First-principles data

A Ga atom (neighbours O at 1.85, 1.86, 1.86 and 1.89 Å; nearest metal In at 2.98 Å; 3.29 Å from the defect) at an O vacancy (charge +2; the missing O was bonded to 3 In and 1 Zn; nearest metals In at 1.8 Å, Zn at 2.2 Å, In at 2.4 Å, In at 2.6 Å and Zn at 3.3 Å) in amorphous InGaZnO4 (cooled at 270 K/ps) was studied in LAK ΔSCF on r2SCAN geometries (remark: not checked against measurements; a learned potential made the glass; includes a lasting rearrangement of the glass; without the cell's charged background, about 0.2 eV higher per unit of positive charge), where its core-level Ga 2p binding-energy shift (relative to its element's mean in the defect-free film) equals 0.53 eV.